Computed values

Formula & Symmetry & System & Method & Remark & Work function φ [eV] \\
\hline
Ba4SrAu intermetallic & P21/m, #11 & (0 1 0) facet, 8.4 Å film & r2SCAN+D3(BJ)-ATM & - & 2.28 \\
Hf2AlSi2 & Immm & (100) surface, 3.8 Å film & HSE06 & doubtful: the cells may differ in a second way, such as a distortion that only some of them made, so their differences needn't come from the stated change & 4.55 \\
Li2OsCl6 & R-3 & sheet, 2 layers & rVV10 & - & 6.29 \\
ScHfIr2 intermetallic & P4/mmm, #123 & (1 1 0) facet, 6.6 Å film & r2SCAN+SOC & - & 4.36 \\
iron monoarsenide & - & (001)-oriented film, about 9 Å thick, with P for the outermost As & HISS & doubtful & 5.02 \\
Rh2CoAl & - & (11-20) film, about 8 Å thick, with Ga for the outermost Al & r²SCAN & doubtful & 4.50 \\
SrCaRhGa & R3m & (11-20) surface, 10.6 Å film & PBEsol & - & 3.09 \\
Cr2TeO6 & - & (001) film, about 9 Å thick, with Se for the outermost O & r²SCAN & - & 4.88 \\